Simulation summary

With r2SCAN, we obtain for SrCuAgSi2 [I-4m2] a mean interband ε2 from 800 to 2500 nm of 14. With r2SCAN, we obtain for LaCuZn11 [#12] an electrons per atom (filled shells, La 5d) of 3.5, a band centre from the Fermi level (filled shells, La 5d) of -2.10 eV, an electrons per atom (filled shells, La 4f) of 0.2, a band centre from the Fermi level (filled shells, La 4f) of -1.90 eV, an electrons per atom (filled shells, Cu 3d) of 9.8 and a band centre from the Fermi level (filled shells, Cu 3d) of -3.37 eV. Calculations on Co3Ir [#139] with r2SCAN yield a reflectance (450 nm) of 59 %, a reflectance (550 nm) of 63 %, a reflectance (633 nm) of 63 % and a reflectance (650 nm) of 64 %. With r2SCAN, we obtain for Mn2Ir [#62] a plasma frequency of 2.99 eV, a rms Fermi velocity of 3.26 ×10⁵ m/s, a resistivity times mean free path of 18.8 ×10⁻¹⁶ Ω m², a lowest plasma frequency of 2.30 eV, a highest plasma frequency of 3.81 eV and a resistivity times mean free path along best axis of 12.1 ×10⁻¹⁶ Ω m².